Within GGA-PBEsol, a (100) slab of tetragonal YMnSiN [P4/nmm] (7.2 Å thick) is found to have an average distance from each atom to its closest neighbor of 2.033 Å, a slab thickness between the outermost nuclei of 5.824 Å and a minimum interatomic distance of 1.748 Å.

Within r²SCAN, a (101) slab of tetragonal Rh₂In₂Sn [P4/mbm] (11.4 Å thick) is found to have an average distance from each atom to its closest neighbor of 2.643 Å, a slab thickness between the outermost nuclei of 11.20 Å and a minimum interatomic distance of 2.517 Å.

A (100) slab of tetragonal CsCl₂ [I4/mmm] (9.4 Å thick) was studied in HSE, where its average distance from each atom to its closest neighbor equals 2.726 Å, its slab thickness between the outermost nuclei equals 7.126 Å and its minimum interatomic distance equals 2.051 Å.

Within GGA-PBEsol, a (101)-oriented film of NiCuIn₄ (parent-cubic {111} orientation, thickness of about 7 Å, with replacement of the outermost indium by aluminum) is found to have an average distance from each atom to its closest neighbor of 2.534 Å, a thickness d from the bottommost to the topmost atom of 4.242 Å and a distance from a substituent to the closest unsubstituted atom of the slab of 2.460 Å.

Within GGA-PBEsol, a (100)-oriented film of BaAg₂Ge₂ (approximately 9 Å thick, with Cu on the outermost Ag sites) is found to have an average distance from each atom to its closest neighbor of 2.658 Å, a thickness d from the bottommost to the topmost atom of 6.840 Å and a distance from a substituent to the closest unsubstituted atom of the slab of 2.427 Å.

The (100) surface of YScSi [I4/mmm] (8.3 Å film) was studied in r²SCAN, where its average distance from each atom to its closest neighbor equals 2.853 Å, its slab thickness between the outermost nuclei equals 6.962 Å and its minimum interatomic distance equals 2.712 Å.

Within r²SCAN, a (112̄0) slab of hexagonal TaW₂MoN₄ [P6̄m2] (7.1 Å thick) is found to have an average distance from each atom to its closest neighbor of 2.099 Å, a slab thickness between the outermost nuclei of 5.745 Å and a minimum interatomic distance of 2.056 Å.

A (001) slab of monoclinic Ba₂Cu₄Zn₅ [C2/m] (18.7 Å thick) was studied in r²SCAN, where its average distance from each atom to its closest neighbor equals 2.582 Å, its slab thickness between the outermost nuclei equals 17.97 Å and its minimum interatomic distance equals 2.309 Å.

Within HSE, the (100) surface of AgMnO2 [C2/m] (10.7 Å film) (remark: not the ground state) is found to have an average distance from each atom to its closest neighbor of 1.950 Å, a slab thickness between the outermost nuclei of 9.179 Å and a minimum interatomic distance of 1.885 Å.

A (010) slab of orthorhombic Pd₆Ag₅Bi [Cmmm] (6.2 Å thick) was studied in r²SCAN, where its average distance from each atom to its closest neighbor equals 2.759 Å, its slab thickness between the outermost nuclei equals 4.776 Å and its minimum interatomic distance equals 2.705 Å.

Within GGA-PBEsol, a (110)-oriented film of Y₅PdTe₄ (about 13 Å thick, orientation given in the ordered crystal's axes, with selenium in place of the outermost tellurium) is found to have an average distance from each atom to its closest neighbor of 2.821 Å, a thickness d from the bottommost to the topmost atom of 11.79 Å and a distance from a substituent to the closest unsubstituted atom of the slab of 2.840 Å.

A (110) slab of tetragonal TiIr₄Al₅ [P4/mmm] (8.3 Å thick) was studied in r²SCAN, where its average distance from each atom to its closest neighbor equals 2.553 Å, its slab thickness between the outermost nuclei equals 6.650 Å and its minimum interatomic distance equals 2.495 Å.

Within r²SCAN, the (100) surface of SrRh2Ga2 [P4/nmm] (8.7 Å film) is found to have an average distance from each atom to its closest neighbor of 2.580 Å, a slab thickness between the outermost nuclei of 6.991 Å and a minimum interatomic distance of 2.409 Å.

Within r²SCAN, a (112̄0) slab of rhombohedral ordered GaP₀.₂As₀.₆Sb₀.₂ [R3m] (4.0 Å thick) is found to have an average distance from each atom to its closest neighbor of 2.386 Å, a slab thickness between the outermost nuclei of 3.006 Å and a minimum interatomic distance of 2.286 Å.

A (001) slab of monoclinic Sc₃Se₂S₂ [C2/m] (12.8 Å thick) was studied in r²SCAN, where its average distance from each atom to its closest neighbor equals 2.593 Å, its slab thickness between the outermost nuclei equals 11.36 Å and its minimum interatomic distance equals 2.498 Å.

Within r²SCAN, a (101̄1) slab of rhombohedral Mo₆Ni₇ [R3̄m] (4.0 Å thick) is found to have an average distance from each atom to its closest neighbor of 2.361 Å, a slab thickness between the outermost nuclei of 3.182 Å and a minimum interatomic distance of 2.239 Å.

Within r²SCAN, the (110) surface of RhPtGe [F-43m] (10.1 Å film) is found to have an average distance from each atom to its closest neighbor of 2.461 Å, a slab thickness between the outermost nuclei of 8.231 Å and a minimum interatomic distance of 2.412 Å.

The (11-20) surface of Ta2BP [P63/mmc] (6.6 Å film) was studied in r²SCAN, where its average distance from each atom to its closest neighbor equals 2.270 Å, its slab thickness between the outermost nuclei equals 5.399 Å and its minimum interatomic distance equals 2.170 Å.

A (110) slab of monoclinic Cs₃BAs₂ [C2/c] (6.7 Å thick) was studied in HSE, where its average distance from each atom to its closest neighbor equals 2.669 Å, its slab thickness between the outermost nuclei equals 4.869 Å and its minimum interatomic distance equals 1.863 Å.

A (001) slab of orthorhombic Ni₃Ge [Pmmn] (8.6 Å thick) was studied in r²SCAN, where its average distance from each atom to its closest neighbor equals 2.441 Å, its slab thickness between the outermost nuclei equals 6.885 Å and its minimum interatomic distance equals 2.427 Å.

A (100) slab of monoclinic K₂Sn₃Te₅ [C2/m] (13.6 Å thick) was studied in HSE, where its average distance from each atom to its closest neighbor equals 2.991 Å, its slab thickness between the outermost nuclei equals 12.16 Å and its minimum interatomic distance equals 2.722 Å.

A (010) slab of monoclinic Ti₂Nb₂CN₃ [C2/m] (7.6 Å thick) was studied in r²SCAN, where its average distance from each atom to its closest neighbor equals 2.047 Å, its slab thickness between the outermost nuclei equals 6.212 Å and its minimum interatomic distance equals 1.948 Å.

A (001) slab of orthorhombic Hf₆Fe₅Ni [Immm] (19.8 Å thick) was studied in GGA-PBEsol, where its average distance from each atom to its closest neighbor equals 2.631 Å, its slab thickness between the outermost nuclei equals 17.68 Å and its minimum interatomic distance equals 2.499 Å.

Within r²SCAN, a (010) slab of monoclinic Ag₂GeS₃ [Cc] (12.1 Å thick) is found to have an average distance from each atom to its closest neighbor of 2.294 Å, a slab thickness between the outermost nuclei of 11.12 Å and a minimum interatomic distance of 2.150 Å.